Task: estimate the TM result for the (100) surface of FrCuO2 (space group Cmcm) (13.7 Å film).
Answer: electron affinity χ 2.56 eV

Task: estimate the SCAN+rVV10 result for the (010) surface of V2Ti2O7 (space group P-1) (15.0 Å film).
Answer: electron affinity χ 5.08 eV

Task: estimate the HSE06 result for a (110)-oriented La₂NSeF surface (space group C2/m) (15.1 Å thick film).
Answer: electron affinity χ 1.88 eV

Task: estimate the HSE12 result for a (101)-oriented Rb₂ZrCl₄Br₂ surface (space group I4/m) (17.9 Å thick film).
Answer: electron affinity χ 2.86 eV

Task: estimate the LDA result for a (010)-oriented Na₅InO₄ surface (space group Pmmn) (11.4 Å thick film).
Answer: electron affinity χ 2.56 eV

Q: What does HLE17 give for a (112̄0)-oriented KBiS₂ surface (space group P3̄m1) (8.1 Å thick film)?
A: The electron affinity χ is 3.21 eV.

Task: estimate the PBE0@PBE result for a (010)-oriented Al₃PAs₂ surface (space group Imm2) (17.9 Å thick film).
Answer: electron affinity χ 3.89 eV

Q: What does r²SCAN give for a (112̄0)-oriented InBiSe₂ surface (space group R3m) (4.2 Å thick film)?
A: The electron affinity χ is 3.18 eV.